HSE06 on r2SCAN+rVV10 geometries gives AlN:Gd (33.3 cat%), layered hexagonal structure with the layers fixed flat (lattice-matched in plane to wurtzite (0001), biaxially strained by +1%, one SQS supercell (Al32Gd16N48)) (remark: not checked against measurements) an energy relative to the wurtzite film of 323.6 meV per formula unit. r2SCAN+rVV10 predicts that wurtzite AlN with Zn on 8.33% of the cation sites and Zr on 8.33% of the cation sites ((0001) film at -3% biaxial strain, one quasi-random Al40Zn4Zr4N48 cell) (remark: this method missed its lab check) has an electromechanical coupling kt² of 3.8 %. r²SCAN predicts that w-AlN with 16.7% La on the cation sublattice, ordered as complete columns parallel to c (Al40La8N48 supercell, zero stress, monodomain) (remark: not checked against measurements) has an elastic constant C11 of 290 GPa, an elastic constant C12 of 131 GPa, an elastic constant C13 of 94 GPa, an elastic constant C33 of 361 GPa and an elastic constant C44 of 83 GPa. PBE0-D3(BJ)//ωB97X-D3(BJ) predicts that the gas-phase dissociative electron attachment e⁻ + PdCp(allyl) → Pd(allyl)⁻ (rearranged) + Cp (remark: not checked against measurements) has a thermochemical threshold energy at 0 K of 2.20 eV. r²SCAN predicts that vacancy-mediated migration of Al in NTi2 (space group #136) (substituting for Ti, as a complex with a vacant Ti site) (remark: not checked against measurements) has a solute-vacancy binding energy (positive if they attract) of 0.31 eV. HSE06 on r2SCAN geometries predicts that F-43m GaAs with [Si_Ga] = 1.4×10²¹ cm⁻³ (6.25% of Ga sites) (non-SOC calculation, ordered array of neutral impurities, host at its undoped r2SCAN lattice constants) (remark: this method missed its lab check; the sampled k-points may miss some valleys) has a Fermi level above the valence band edge of 2.061 eV, a rise of the absorption edge of 0.818 eV, an optical effective mass of the electrons of 0.235 m_e and a unscreened plasma energy of 2.84 eV. RPBE//rev-vdW-DF2 gives Ru–O bond scission of RuO* to Ru* + O* over Ru(10-15) (remark: this method puts whole depositions too far uphill) a reaction energy (each species adsorbed separately) of -0.05 eV. RPBE//rev-vdW-DF2 gives Ta(CH3O)2(NH)* → Ta(CH3OH)(CH3O)N* on the N-terminated ε-TaN(10-11) surface (remark: this method puts whole depositions too far uphill) a reaction energy (each species adsorbed separately) of 1.47 eV. transition-state theory on rev-vdW-DF2//r2SCAN+rVV10 predicts that HfCl4 adsorbed on a full inhibitor layer of aniline (bound by aniline + OH* → C6H6N* + H2O; 2.3 per nm²) on hydroxylated (-111) surface of monoclinic ZrO2, with 4.5 bridging OH groups per nm² (1.33 nm² surface unit cell, gas-phase pressure of 10 Pa) (remark: not checked against measurements; with estimated vibrations) has a log10 of the equilibrium fractional coverage by the intact molecule, ignoring reactions (250 °C) of -2.4. r2SCAN+rVV10 gives CF4 on β-Si3N4(0001) (6.0 F/nm², 6.0 NH/nm²) (non-dissociative adsorption, θ = 0.67 nm⁻²) a deformation energy of the surface of 0.00 eV, a deformation energy of the adsorbate of 0.00 eV, an interaction energy of the deformed adsorbate and surface of -0.28 eV, a nonlocal dispersion term of the adsorption energy of -0.18 eV, a zero-point energy change on adsorption of 0.01 eV and a highest harmonic wavenumber of the adsorbate of 1254 cm-1. RPBE//rev-vdW-DF2 predicts that the surface reaction Al(CH3)2F_ads → Al(CH3)F_ads + CH3_ads on Al3Ta(110), Al termination (remark: the saddle has no imaginary mode on a rigid slab) has an activation barrier from the adsorbed reactant of 0.44 eV and an energy of the transition state relative to the gas-phase reactant of -0.32 eV. r²SCAN gives substitutional Pt (PtSi) in c-Si (M_tot = 1 μ_B at q = +1, M_tot = 0 μ_B at q = 0) (remark: the spin is unsure; the carrier changes its orbital on the way; from an extrapolated curve; such barriers missed their lab check, and real ones can be far lower) a classical capture barrier from the configuration-coordinate curves (hole capture at charge 0) of 0.04 eV.